Computed values

compound, space group, case, functional, remark, result
monoclinic Pd4Ag5, No. 12, (001)-plane biaxial strain: +0.75%, r²SCAN, -, "density of states within about 0.2 eV of the Fermi level 0.311 states/eV per atom; energy relative to the unstrained cell 0.905 meV/atom; mean in-plane stress, positive in tension 1.194 GPa"
Sr2OsZnO6, C2/m, -, r²SCAN, -, energy of formation -2.2 eV per atom
rhombohedral Nb2Mn3Co, No. 166, -, OFR2, doubtful: it includes the strain energy of another functional's geometry, energy of formation -0.2 eV per atom
orthorhombic MnPtCo3Ni3, No. 38, -, r²SCAN, -, density of states within about 0.2 eV of the Fermi level 0.733 states/eV per atom; spin polarisation near the Fermi level -60.30 %; largest spin moment on one atom 3.532 μB